* NiPdCu8In2 (Immm): r²SCAN mean bond length at the Ni site for 14-fold coordination 2.678 Å